Simulation summary

Compound & Symmetry & Method & Result \\
\hline
ZnAu$_5$Mg$_2$ & Pbam, no. 55 & r2SCAN & average partial charge on magnesium by Bader partitioning 1.64 e; average partial charge on gold by Bader partitioning -0.77 e; average partial charge on zinc by Bader partitioning 0.56 e \\
Ge$_5$As$_2$Te$_8$ & C2/m, no. 12 & r²SCAN+rVV10 & average partial charge on germanium by Bader partitioning 0.39 e; average partial charge on arsenic by Bader partitioning 0.09 e; average partial charge on tellurium by Bader partitioning -0.27 e \\
C5H5N9 & P-1 & r²SCAN+rVV10 & average partial charge on carbon by Bader partitioning 0.53 e; average partial charge on hydrogen by Bader partitioning 0.23 e; average partial charge on nitrogen by Bader partitioning -0.43 e \\
SmCoGa$_2$ & Cmmm & r2SCAN & average partial charge on samarium by Bader partitioning 1.54 e; average partial charge on cobalt by Bader partitioning -0.60 e; average partial charge on gallium by Bader partitioning -0.47 e \\
GaInZn$_2$O$_5$ & Cm, no. 8 & r2SCAN & average partial charge on zinc by Bader partitioning 1.32 e; average partial charge on indium by Bader partitioning 1.95 e; average partial charge on gallium by Bader partitioning 1.94 e; average partial charge on oxygen by Bader partitioning -1.31 e \\
OsNaKCl$_6$ & P312, no. 149 & r²SCAN+rVV10 & average partial charge on potassium by Bader partitioning 0.87 e; average partial charge on sodium by Bader partitioning 0.88 e; average partial charge on osmium by Bader partitioning 1.55 e; average partial charge on chlorine by Bader partitioning -0.55 e \\
In$_2$NiCa$_2$ & C2/m, no. 12 & r2SCAN & average partial charge on calcium by Bader partitioning 1.35 e; average partial charge on nickel by Bader partitioning -0.96 e; average partial charge on indium by Bader partitioning -0.86 e \\
V$_3$SrTl$_2$F$_{12}$ & C2/m, no. 12 & r²SCAN+U & average partial charge on thallium by Bader partitioning 0.90 e; average partial charge on strontium by Bader partitioning 1.75 e; average partial charge on vanadium by Bader partitioning 1.97 e; average partial charge on fluorine by Bader partitioning -0.79 e \\
CeTa4O12 & I4/mmm & r2SCAN & average partial charge on cerium by Bader partitioning 2.38 e; average partial charge on tantalum by Bader partitioning 3.08 e; average partial charge on oxygen by Bader partitioning -1.22 e \\
Ag$_5$Rh$_2$Ba$_{12}$ & C2/m, no. 12 & r2SCAN & average partial charge on barium by Bader partitioning 0.96 e; average partial charge on rhodium by Bader partitioning -1.80 e; average partial charge on silver by Bader partitioning -1.58 e \\
CuPd$_{12}$B$_4$ & Im$\bar{3}$, no. 204 & r2SCAN & average partial charge on palladium by Bader partitioning -0.12 e; average partial charge on copper by Bader partitioning 0.32 e; average partial charge on boron by Bader partitioning 0.29 e \\
InY$_6$Se$_3$S$_2$ & C2/m, no. 12 & r2SCAN & average partial charge on yttrium by Bader partitioning 1.70 e; average partial charge on indium by Bader partitioning -1.96 e; average partial charge on selenium by Bader partitioning -1.58 e; average partial charge on sulfur by Bader partitioning -1.75 e \\
Bi$_2$AgPd$_6$ & C2/m, no. 12 & r2SCAN & average partial charge on palladium by Bader partitioning -0.21 e; average partial charge on silver by Bader partitioning 0.07 e; average partial charge on bismuth by Bader partitioning 0.60 e \\
InIrTb & P$\bar{6}$2m, no. 189 & r2SCAN & average partial charge on terbium by Bader partitioning 1.58 e; average partial charge on iridium by Bader partitioning -1.77 e; average partial charge on indium by Bader partitioning 0.19 e \\
Zn$_8$Cu$_3$La$_3$ & Immm, no. 71 & r2SCAN & average partial charge on lanthanum by Bader partitioning 1.36 e; average partial charge on copper by Bader partitioning -0.36 e; average partial charge on zinc by Bader partitioning -0.38 e \\
Ga$_3$RhTi$_{12}$ & P4/mmm, no. 123 & r2SCAN & average partial charge on titanium by Bader partitioning 0.63 e; average partial charge on rhodium by Bader partitioning -2.44 e; average partial charge on gallium by Bader partitioning -1.72 e \\